{"compound": "interfacial N dangling bond backed by two Ga and one Al, with H added, in Si3N4 on the polar faces of Al0.25Ga0.75N", "system": "interface 2 (Si3N4 on N-polar Al0.25Ga0.75N(000-1)), 1.0 Å into the Al0.25Ga0.75N", "method": "HISS", "remark": "one site in one model; shallow levels aren't counted; a lower structure may be missing; a form with H as a separate proton is probably lower", "stable charge across the gap of Al0.25Ga0.75N [e]": 0.00}